Cd2GeSe4 (space group No. 82) was studied in DD-r²SCANH with spin-orbit coupling, where its excess of the least direct gap over the band gap by DD-r2SCANH equals 0.00 eV.

K3V(O2)4 (space group I-42m) was studied in DD-r²SCANH, where its excess of the least direct gap over the band gap by DD-r2SCANH equals 0.18 eV.

CuZn2GaS4 (space group Pmn21) was studied in DD-r²SCANH with spin-orbit coupling, where its excess of the least direct gap over the band gap by DD-r2SCANH equals 0.00 eV.

SrCdSbH (space group No. 156) was studied in DD-r²SCANH with spin-orbit coupling, where its excess of the least direct gap over the band gap by DD-r2SCANH equals 0.17 eV.

strontium nitride iodide (space group No. 166) was studied in DD-r²SCANH with spin-orbit coupling, where its excess of the least direct gap over the band gap by DD-r2SCANH equals 0.00 eV.

Within DD-r²SCANH with spin-orbit coupling, LaTeCl (space group P4/nmm) is found to have an excess of the least direct gap over the band gap by DD-r2SCANH of 0.00 eV.

Within DD-r²SCANH with spin-orbit coupling, RbSn2Cl5 (space group No. 140) is found to have an excess of the least direct gap over the band gap by DD-r2SCANH of 0.09 eV.

thortveitite-type indium germanate was studied in DD-r²SCANH with spin-orbit coupling, where its excess of the least direct gap over the band gap by DD-r2SCANH equals 0.02 eV.

Within DD-r²SCANH with spin-orbit coupling, BaB2P4 (space group C2) is found to have an excess of the least direct gap over the band gap by DD-r2SCANH of 0.43 eV.

PtGa2Se4 (space group No. 87) was studied in DD-r²SCANH with spin-orbit coupling, where its excess of the least direct gap over the band gap by DD-r2SCANH equals 0.15 eV.

strontium germanate (space group No. 221) was studied in DD-r²SCANH with spin-orbit coupling, where its excess of the least direct gap over the band gap by DD-r2SCANH equals 0.69 eV.

Within DD-r²SCANH with spin-orbit coupling, CaCdSi2O6 (space group No. 15) is found to have an excess of the least direct gap over the band gap by DD-r2SCANH of 0.27 eV.

Rb2AuAs (space group No. 63) was studied in DD-r²SCANH with spin-orbit coupling, where its excess of the least direct gap over the band gap by DD-r2SCANH equals 0.00 eV.

Within DD-r²SCANH with spin-orbit coupling, NaLi2NbSe4 (space group No. 5) is found to have an excess of the least direct gap over the band gap by DD-r2SCANH of 0.07 eV.

cubic double perovskite Ba2CaMoO6 was studied in DD-r²SCANH with spin-orbit coupling, where its excess of the least direct gap over the band gap by DD-r2SCANH equals 0.06 eV.

PaPS (space group No. 14) was studied in DD-r²SCANH with spin-orbit coupling, where its excess of the least direct gap over the band gap by DD-r2SCANH equals 0.03 eV.